- clean Ru(0001) surface, reaction HfCl4 → HfCl3* + Cl* at a full inhibitor layer of benzaldehyde (bound by benzaldehyde → C7H5O* + ½ H2; 2.5 per nm²), 1.57 nm² periodic slab model: r2SCAN+rVV10 (remark: the inhibitors move aside, over an unknown barrier) Bader charge of the reacting Ru atom at the transition state 0.21 e, Bader charge of the reacting Hf atom at the transition state 2.44 e, Bader charge of the reacting Cl atom at the transition state -0.52 e